Calculated properties

## ZnCo₄Sc₃ (space group #166)
PET-OMat-S (machine-learned potential) results
lowest optical phonon at the zone centre (negative if imaginary): 119.2 cm⁻¹